Calculated properties

formula  space group  system  functional  formation energy [eV per atom]
Sr2Y2Se5  C2/m  no spin  r2SCAN  -2.3
Y2Co3Zn14  R-3m  -  r2SCAN  -0.2